| crystal | symmetry | method | result |
|---|---|---|---|
| WO2(SeO3) | Cc, #9 | r²SCAN | elastic modulus c46 -12.6 GPa |
| Y8Ru | P-62m, #189 | r²SCAN | magnetization M 0.0 μB/atom |
| C5H4OS3 | P21/c, #14 | r2SCAN+rVV10 | VB1–VB2 splitting 0.00 eV |
| CsLi2AcSb2 | P-3m1, #164 | r2SCAN+rVV10 | mean Bader effective charge QB of Cs 0.69 e; mean Bader effective charge QB of Li 0.86 e; mean Bader effective charge QB of Ac 1.73 e; mean Bader effective charge QB of Sb -2.07 e |
| DyPdGe | Pmmn | r²SCAN | per-atom electron population of the occupied Ge(4p) states 3.0; mean energy of the filled germanium 4p states measured from the Fermi level -2.96 eV |
| NaTlB2Cl8 | R-3 | r2SCAN+rVV10 | first-neighbor distance r(B–Cl) 1.85 Å; first-neighbor distance r(Na–Cl) 2.82 Å; first-neighbor distance r(Tl–Cl) 3.39 Å |
| Ac3CuAl2O9 | P-3m1, #164 | r²SCAN | convex hull distance ΔE_hull 32 meV atom⁻¹; cohesive energy per atom 6.27 eV atom⁻¹; ρ_calc 8.90 g/cm^3; formation energy E_f calculated with spin–orbit coupling (SOC) -3.120 eV atom⁻¹ |
| SrZn(CN2)2 | Cmcm | r²SCAN | Vzz at the Sr nucleus -6.40 ×10²¹ V/m²; EFG asymmetry parameter η at the Sr site 0.83; abs(CQ) for Sr 47.2 MHz; maximum strontium nuclear quadrupole resonance (NQR) frequency 7.41 MHz; Vzz at the Zn nucleus -2.68 ×10²¹ V/m²; EFG asymmetry parameter η at the Zn site 0.67 |
| Hg2NiTeO6 | R-3 | r2SCAN+U | energy offset ΔE to the next same-spin valence band 0.00 eV |
| Na3PtGa3O8 | R-3m, #166 | r²SCAN | convex hull distance ΔE_hull 0.0 meV atom⁻¹; cohesive energy per atom 4.48 eV atom⁻¹; ρ_calc 5.99 g/cm^3; formation energy E_f calculated with spin–orbit coupling (SOC) -1.806 eV atom⁻¹ |
| La5Ir2Zn5 | C2/m, #12 | r²SCAN | elastic modulus c44 7.2 GPa; elastic modulus c55 16.7 GPa; elastic modulus c66 17.6 GPa; elastic modulus c15 -5.5 GPa; elastic modulus c25 0.0 GPa; elastic modulus c35 -2.9 GPa |
| MgRhIrGe | F-43m, #216 | HSE | theoretical energy gap 0.0 eV |
| LaAsOSe2 | P4/nmm, #129 | HSE | theoretical energy gap 0.5 eV |
| CaRu2GeAs | I4mm, #107 | r²SCAN | formation enthalpy -0.7 eV atom⁻¹ |
| Sr2LaAu3 | Cmmm, #65 | r²SCAN | first-neighbor distance r(La–Au) 3.15 Å; first-neighbor distance r(Sr–Au) 3.26 Å |
| FePt6Cu | Fm-3m, #225 | r²SCAN | logarithmic volume derivative of the magnetic moment 0.85; hydrostatic bulk modulus 246 GPa |